Simulation summary

Q: What does ωB97M-V//ωB97X-D3(BJ) give for gaseous Co(CO)2(NO)(OH2) (name: aquadicarbonyl(nitrosyl)cobalt) (remark: spin-contaminated)?
A: The Co 3d share of the orbital emptied by vertical ionization is 88 %, the O 2p share of the orbital emptied by vertical ionization is 5 % and the root-mean-square radius of the orbital emptied by vertical ionization is 1.0 Å.

Q: What does ωB97M-V//ωB97X-D3(BJ) give for gaseous CoHF2 (name: difluorohydridocobalt)?
A: The Co 3d share of the orbital emptied by vertical ionization is 82 %, the F 2p share of the orbital emptied by vertical ionization is 12 %, the Co 4s share of the orbital emptied by vertical ionization is 5 % and the root-mean-square radius of the orbital emptied by vertical ionization is 0.9 Å.

Q: What does ωB97M-V//ωB97X-D3(BJ) give for gaseous CoI (name: cobalt monoiodide)?
A: The Co 3d share of the orbital emptied by vertical ionization is 79 %, the Co 4s share of the orbital emptied by vertical ionization is 17 % and the root-mean-square radius of the orbital emptied by vertical ionization is 1.1 Å.

Task: estimate the ωB97M-V//ωB97X-D3(BJ) result for gaseous Co(NO) (name: nitrosylcobalt) (remark: a ground state's spin is unsure; spin-contaminated; lacks the spin-orbit correction; a species has a lower electronic state than the one used; not a one-electron transition, so may not be a spectrum's first strong band).
Answer: Co 3d share of the orbital emptied by vertical ionization 100 % and root-mean-square radius of the orbital emptied by vertical ionization 0.7 Å

Q: What does ωB97M-V//ωB97X-D3(BJ) give for gaseous Co(CO)2(NO)(PH3) (name: dicarbonyl(nitrosyl)(phosphine)cobalt) (remark: spin-contaminated)?
A: The Co 3d share of the orbital emptied by vertical ionization is 71 %, the O 2p share of the orbital emptied by vertical ionization is 7 %, the P 3p share of the orbital emptied by vertical ionization is 7 %, the C 2p share of the orbital emptied by vertical ionization is 6 % and the root-mean-square radius of the orbital emptied by vertical ionization is 1.4 Å.

Q: What does ωB97M-V//ωB97X-D3(BJ) give for gaseous CoH(CO)3 (name: tricarbonylhydridocobalt)?
A: The Co 3d share of the orbital emptied by vertical ionization is 89 %, the Co 4s share of the orbital emptied by vertical ionization is 10 % and the root-mean-square radius of the orbital emptied by vertical ionization is 0.9 Å.

Q: What does ωB97M-V//ωB97X-D3(BJ) give for gaseous CoHF (name: fluorohydridocobalt)?
A: The Co 3d share of the orbital emptied by vertical ionization is 93 %, the F 2p share of the orbital emptied by vertical ionization is 7 % and the root-mean-square radius of the orbital emptied by vertical ionization is 0.8 Å.

Task: estimate the ωB97M-V//ωB97X-D3(BJ) result for gaseous Co(C2Me2)(CO)(NO) (name: (2-butyne)(carbonyl)(nitrosyl)cobalt) (remark: spin-contaminated).
Answer: Co 3d share of the orbital emptied by vertical ionization 89 %, Co 4s share of the orbital emptied by vertical ionization 8 % and root-mean-square radius of the orbital emptied by vertical ionization 0.9 Å

Q: What does ωB97M-V//ωB97X-D3(BJ) give for gaseous CoCp(CNMe) (name: (cyclopentadienyl)(methyl isocyanide)cobalt)?
A: The Co 3d share of the orbital emptied by vertical ionization is 94 %, the C 2p share of the orbital emptied by vertical ionization is 5 % and the root-mean-square radius of the orbital emptied by vertical ionization is 0.9 Å.

Q: What does ωB97M-V//ωB97X-D3(BJ) give for gaseous CoCp(OH2) (name: aqua(cyclopentadienyl)cobalt)?
A: The Co 3d share of the orbital emptied by vertical ionization is 92 %, the C 2p share of the orbital emptied by vertical ionization is 6 % and the root-mean-square radius of the orbital emptied by vertical ionization is 1.0 Å.